Calculated properties

Within r2SCAN meta-GGA, ScInTe2 (space group R-3m) is found to have a θ<sub>D</sub> from the mean sound velocity of 212.4 K.
Within r2SCAN meta-GGA, C<sub>2</sub>Cr<sub>2</sub>Sr (space group I4/mmm) ((001) plane strained biaxially by +0.5%) is found to have an a of 3.695 angstrom, a lattice parameter c of 10.73 angstrom, a ρ<sub>calc</sub> of 4.889 g/cm^3, an average nearest-neighbor distance of 2.249 angstrom, a shortest bond length from Sr to its first coordination sphere of 3.237 angstrom and a longest Sr–neighbour distance in the first coordination sphere of 3.695 angstrom.
Within HSE06+BSE, O<sub>6</sub>PbSrTi<sub>2</sub> (space group Pmm2) (using the CaPbTi<sub>2</sub>O<sub>6</sub> cell parameters) is found to have an E<sub>b</sub> (lowest direct exciton) of 0.497 eV, a spectral position of the lowest-energy bright exciton of 4.051 eV and a refractive index at λ = 589 nm from the Bethe–Salpeter equation of 2.308. Experimentally, Pb0.5Sr0.5TiO3 (alloy) has a refractive index of 2.27 (film, at 532 nm).
S<sub>2</sub>Se<sub>3</sub>TeZn<sub>6</sub> (space group P1) was studied in r2SCAN meta-GGA (remark: without LO-TO splitting), where its ω<sub>max</sub>(Γ) equals 308 cm-1.